optPBE-vdW gives Ti2Ni [Fd-3m] a formation energy of -0.28 eV/atom. Experiment gives it a formation enthalpy of -80.4 kJ/mol (298 K).
optB88-vdW predicts that AgAlS2 [No. 33] (remark: doubtful: it includes the strain energy of another functional's geometry) has a formation energy of -1.00 eV/atom.
DFT-PBEsol gives Ti4AlSiN2 [P-6m2] a formation energy of -1.33 eV/atom.
DFT-PBEsol gives Ba2SrAl2SnO9 [No. 164] a formation energy of -2.56 eV/atom.